First-principles data

The reaction [C6H5O]* + HfCl4 → Cl* + [C6H5O]HfCl3 at a full inhibitor layer of phenol (bound by phenol + OH* → C6H5O* + H2O; 4.1 per nm²), less one molecule per cell, on amorphous SiO2 with 4.1×10¹⁴ OH/cm² (lateral cell area: 1.45 nm²) was studied in r2SCAN+rVV10 (remark: an unconfirmed saddle; one patch of a glass that a learned potential made; the slab has a lower form), where its atoms-in-molecules (AIM) charge of the reacting Si atom at the transition state equals 3.26 e, its atoms-in-molecules (AIM) charge of the reacting O atom at the transition state equals -1.29 e, its atoms-in-molecules (AIM) charge of the reacting Hf atom at the transition state equals 2.45 e and its atoms-in-molecules (AIM) charge of the reacting Cl atom at the transition state equals -0.73 e. The reaction SiH2(NEt2)2 → SiH2(NEt2)* + NEt2* (SiH2(NEt2)2 = bis(diethylamino)silane) at a full inhibitor layer of aniline (bound by aniline → C6H6N* + ½ H2; 2.7 per nm²) on bare W(110) surface (lateral cell area: 1.48 nm²) was studied in r2SCAN+rVV10 (remark: the inhibitors move aside, over an unknown barrier), where its atoms-in-molecules (AIM) charge of the reacting Si atom at the transition state equals 1.54 e and its atoms-in-molecules (AIM) charge of the reacting N atom at the transition state equals -1.15 e. Within r2SCAN+rVV10, the reaction Si-H* + Hf(NMe2)4 → Si-NMe2* + HfH(NMe2)3 (Hf(NMe2)4 = tetrakis(dimethylamido)hafnium) on β-Si3N4(0001) surface terminated with 6.0 Si-H and 6.0 NH groups per nm² (lateral cell area: 1.50 nm²) is found to have an atoms-in-molecules (AIM) charge of the reacting Si atom at the transition state of 3.12 e, an atoms-in-molecules (AIM) charge of the reacting H atom at the transition state of -0.58 e, an atoms-in-molecules (AIM) charge of the reacting Hf atom at the transition state of 2.38 e and an atoms-in-molecules (AIM) charge of the reacting N atom at the transition state of -1.43 e. Within r2SCAN+rVV10, the reaction Si-H* + Hf(OtBu)4 → Si-OtBu* + HfH(OtBu)3 (Hf(OtBu)4 = tetrakis(tert-butoxo)hafnium) on H-terminated 4H-SiC(0001) (one H per surface Si atom) (lateral cell area: 1.56 nm²) (remark: on the hexagonally stacked one of this polytype's two terraces) is found to have an atoms-in-molecules (AIM) charge of the reacting Si atom at the transition state of 2.81 e, an atoms-in-molecules (AIM) charge of the reacting H atom at the transition state of -0.69 e, an atoms-in-molecules (AIM) charge of the reacting Hf atom at the transition state of 2.61 e and an atoms-in-molecules (AIM) charge of the reacting O atom at the transition state of -1.23 e. Within r2SCAN+rVV10, the reaction C5H14NSi* → CH2* + C4H12NSi* at a full inhibitor layer of (dimethylamino)trimethylsilane (bound by SiMe3(NMe2) → SiC5H14N* + ½ H2; 1.9 per nm²) on bare Ru(0001) surface (lateral cell area: 1.57 nm²) is found to have an atoms-in-molecules (AIM) charge of the reacting Si atom at the transition state of 2.68 e, an atoms-in-molecules (AIM) charge of the reacting C atom at the transition state of -0.94 e and an atoms-in-molecules (AIM) charge of the reacting N atom at the transition state of -1.39 e.